Calculated properties

(110) Ru2Ni2Cu surface [#139], 7.4 Å thick film; PET-OMat-S (machine-learned potential); surface energy: 2.44 J/m²
zircon-type LuVO4 [I41/amd], Cd substituting for V, 1 in 6; DFT (r2SCAN); net spin moment of the cell: 3 μB; largest spin moment on one atom: 0.562 μB
ordered BaInAs0.75P0.25 [#6]; rMS-RPBEl (remark: doubtful: it includes the strain energy of another functional's geometry); energy of mixing from BaInP and BaInAs in the Pnma structure: 1.394 meV/atom
Rh2CoAl [#156]; DFT (PBEsol); formation energy: -0.20 eV per atom
V4SnC2Se [P-6m2], (11-20) surface, 6.2 Å film; HISS (remark: doubtful: it includes the strain energy of another functional's geometry); surface energy: 1.79 J/m²
HfNbS2Te2 [#10], two-dimensional crystal, 1L nanosheet; r2SCAN-L; calculated band gap: 0.00 eV
Ni7Zn [#225], neutral interstitial O atom (O_i), periodic cell with 32 atoms; DFT (r2SCAN) (remark: doubtful); net spin moment of the cell: 16.19 μB
(10-10) Sc2Pt3Sn surface [#164], 4.0 Å thick film; SevenNet-l3i5 (machine-learned potential); surface energy: 1.03 J/m²
ferroelectric LiTaO3 [R3c], Pt substituting for Li, 1 in 8; DFT (r2SCAN); net spin moment of the cell: 1 μB; largest spin moment on one atom: 0.638 μB
(110) TaWCr2 surface [#225], 4.3 Å thick film; hybrid DFT (HSE06); calculated band gap: 0.00 eV
CuIrGeS4 [#74], neutral S vacancy (VS) (next to 1 Cu, 1 Ge and 2 Ir), periodic cell with 28 atoms; DFT (PBEsol); calculated widest gap near the Fermi level: 0.508 eV; calculated gap between filled and empty levels: 0.508 eV
Y3HfNi8 [#160], neutral Y vacancy (VY) (next to 3 Hf, 12 Ni and 1 Y), 36-atom host supercell, chemical potentials taken from the elemental phases; DFT (PBEsol); formation energy: 0.74 eV
LaNbO4 [P2/c], (010) surface, 11.3 Å film; DFT (PBEsol); electron affinity: 3.39 eV
ordered MoAs0.5P0.5 [#26]; optB88-vdW; density of states within about 0.4 eV of the Fermi level: 0.670 states/eV per atom; energy of mixing from MoAs and MoP in the Pnma structure: 23.91 meV/atom
Cu2Al3 [#164], Hg incorporated on the Al sublattice (HgAl) (11-fold site), 1 of 18 replaced; TASK; density of states within about 0.4 eV of the Fermi level: 0.211 states/eV per atom
V6Au, (10-10) slab, approximately 10 Å thick, {541} in cubic notation, with niobium replacing the outermost vanadium; DFT (PBEsol); density of states within about 0.2 eV of the Fermi level: 1.099 states/eV per atom